Simulation summary

| crystal | space group | system | functional | remark | result |
|---|---|---|---|---|---|
| cubic NiIrMo$_{2}$Si$_{2}$ | F$\bar{4}$3m | at a pressure of 4 GPa | TM | - | calculated bandgap 0.00 eV |
| trigonal CuIn$_{2}$GeO$_{5}$ | P3m1 | - | r²SCAN+rVV10 | doubtful: the cells may be in different spin or electronic states, so their differences needn't come from the stated change | electronic DOS in a window of about ±0.2 eV centered on the Fermi energy 0.374 states/eV per atom |